{"formula": "cubic Ru7Co", "sg": "Fm-3m, No. 225", "xc": "SOGGA", "remark": "without LO-TO splitting", "ω_max(Γ) [cm^-1]": 229}
{"formula": "hexagonal Ga2Al3ZnCa3", "sg": "P-62m, No. 189", "xc": "TM", "calculated E_g [eV]": 0.00}